Formula	Space group	System	Theory	Remark	Result
Mg<sub>6</sub>SSe<sub>5</sub>(010) surface	C2/m	d<sub>slab</sub> = 17.2 Å	optB86b-vdW	doubtful: it includes the strain energy of another functional's geometry	surface energy 0.91 J/m^2
Co<sub>12</sub>W<sub>2</sub>Ta	I4/m	-	PBEsol	-	mean atomic volume 11.2 Å^3/atom